Calculated properties

formula & case & functional & remark & result \\
\hline
gaseous tricarbonyl(2,3-dimethylbutadiene)ruthenium (Ru(dmbd)(CO)3) & Ru atom (bonded to 7 C), isolated, in vacuum & RPBE ΔSCF on r²SCAN+rVV10 geometries & its lab check passed, but lacked some of these elements; its calibration, in a metal, may not carry over; less sure for a transition metal in a compound & core-level Ru 3d5/2 binding energy (from the vacuum level, calibrated to one measured line) 287.21 eV \\
Ru(0001), with a quarter layer of O in hcp hollows (2×2) & surface Ru atom (bonded to O and 9 Ru, and to Sn of the adsorbate; 1.1 Å below the adsorbate-free surface's top heavy atom; one of 2 alike) beside reacted Sn(NMe2)4 (split into C6H18N3Sn (on Ru) and C2H6N (on Ru)), coverage 0.99 per nm² & RPBE ΔSCF on r²SCAN+rVV10 geometries & its lab check passed, but had no case like this; other products may be lower & core-level Ru 3d5/2 binding energy (from the Fermi level, calibrated to one measured line) 279.95 eV; core-level Ru 3d5/2 binding-energy shift (relative to the substrate's own line) -0.05 eV \\
bare RuAl(110) & surface Ru atom (bonded to H, 6 Al and 4 Ru; level with the adsorbate-free surface's top heavy atom) beside intact adsorbed SiH3(NiPr2), coverage 1.00 per nm² & r²SCAN ΔSCF on r²SCAN+rVV10 geometries & its lab check passed, but had no case like this; its calibration, in a metal, may not carry over; at best metastable, as a reacted form is lower & core-level Ru 3d5/2 binding energy (from the Fermi level, calibrated to one measured line) 278.62 eV \\
2×1-reconstructed Si(100) slab with both atoms of every dimer singly H-terminated & Ru atom (in C7H10Ru; bonded to H and 5 C, and to 2 Si of the surface) of the adsorbed product of the step Si-H* + Ru(EtCp)(dmpd) → Si-Ru(EtCp)* + Hdmpd (dmpd = 2,4-dimethylpentadienyl), 0.85 nm⁻² coverage & HSE06 ΔSCF on r²SCAN+rVV10 geometries & its lab check passed, but had no case like this; its calibration, in a metal, may not carry over; the product may have lower forms; less sure, as electrons probably drifted into a level that the hole pulls down; less sure for a transition metal in a compound & core-level Ru 3d5/2 binding energy (from the vacuum level of the adsorbate-free surface, calibrated to one measured line) 284.67 eV \\
(-111)-oriented monoclinic ZrO₂ after surface hydroxylation (4.5 × 10¹⁴ OH/cm² in bridging sites) & Ru atom (bonded to 4 O, and to 2 O of the surface) of intact adsorbed RuO4, 0.75 nm⁻² coverage & HSE06 ΔSCF on r²SCAN+rVV10 geometries & its lab check passed, but had no case like this; its calibration, in a metal, may not carry over; a bond of the surface opens; less sure, as electrons probably drifted into a level that the hole pulls down; functionals disagree widely; less sure for a transition metal in a compound & core-level Ru 3d5/2 binding energy (from the vacuum level of the adsorbate-free surface, calibrated to one measured line) 292.76 eV \\
SiO₂(101) (α-cristobalite, single SiOH: 4.9 nm⁻²) & Ru atom (in C7H9Ru; bonded to 5 C, and to 2 O of the surface) of the adsorbed product of the step O-H* + Ru(EtCp)(dmpd) → O-Ru(EtCp)* + Hdmpd (dmpd = 2,4-dimethylpentadienyl), 0.61 nm⁻² coverage & HSE06 ΔSCF on r²SCAN+rVV10 geometries & its lab check passed, but had no case like this; its calibration, in a metal, may not carry over; the product may have lower forms; less sure for a transition metal in a compound & core-level Ru 3d5/2 binding energy (from the vacuum level of the adsorbate-free surface, calibrated to one measured line) 286.27 eV \\
clean Rh(111) & Ru atom (in C8H10O2Ru; bonded to 6 C, and to Rh of the surface) of the adsorbed product of the step Ru(dmbd)(CO)3 → Ru(dmbd)(CO)2* + CO* (dmbd = 2,3-dimethylbutadiene), 1.01 nm⁻² coverage & RPBE ΔSCF on r²SCAN+rVV10 geometries & its lab check passed, but had no case like this; its calibration, in a metal, may not carry over; the product may have lower forms; less sure for a transition metal in a compound & core-level Ru 3d5/2 binding energy (from the Fermi level, calibrated to one measured line) 280.10 eV \\